PBEsol ΔSCF on r2SCAN geometries predicts that a Hf atom (bonded to 6 O at 2.06 to 2.19 Å; 2.6 Å from the defect's centre; 2.9 Å into the monoclinic HfO2(010) from the electrode's outer plane) at interstitial H (2.2 Å into the monoclinic HfO2(010) from the electrode's outer plane) in a stack of O-enriched TiN(001)/monoclinic HfO2(010)/TiN(001) heterostructure (O excess of 3.7 nm⁻²) (remark: atoms' shifts narrowly missed their lab check; one small model of the interface; the frozen core made Hf's shifts 21% too large in test molecules) has a ΔBE (Hf 4f, same atom, with defect minus without) of 0.33 eV, a Hf 4f binding-energy shift excluding final-state screening, vs. the same atom with no defect of 0.36 eV and a final-state (screening) contribution to the Hf 4f binding energy shift relative to the same atom in the defect-free structure of -0.03 eV.
GGA-PBEsol predicts that the band of the S-H stretch of SH bonded to Ge (4 modes per cell) on SH/H-terminated Ge(100)-(2×1) (one of each per dimer, all SH on the same side of the dimer row) (1.3 nm² supercell) has an intensity-weighted ⟨ν̃_harm⟩ of 2463 cm^-1.